Computed values

formula	symmetry	system	functional	nearest-neighbor distance of Cl at the dislocation core, charge state +1 [Å]	Loewdin partial charge of the chlorine atom at the dislocation core, for overall defect charge +1 [e]	distance of the lowest-energy site from the dislocation core centre, charge state +1 [Å]	excess Voronoi volume, in the undecorated dislocation core, of the lowest-energy site for defect charge +1 [%]
SiC (silicon carbide)	P6_3mc	chlorine on the carbon sublattice at the C core of a basal 90° Shockley partial, 4H polytype, Burgers vector 1/3⟨1-100⟩, line along ⟨11-20⟩, glide plane (0001), core structure: glide set, with the single-period reconstruction, one defect per 12.3 Å of line	r2SCAN	2.15	0.15	3.6	3.4